[hybrid DFT (HSE06)] ordered In0.75Al0.25As0.75Sb0.25 in Pmm2, #25: lowest optical phonon at the zone centre (negative if imaginary) = 45.03 cm⁻¹
[DFT (r2SCAN)] molybdenum arsenide Mo3As in Pm-3n, #223, lattice parameters set to Nb3As values: lowest optical phonon at the zone centre (negative if imaginary) = 50.75 cm⁻¹, electron-phonon coupling constant λ = 1.373, electrons' mean free path at 300 K = 1.872 nm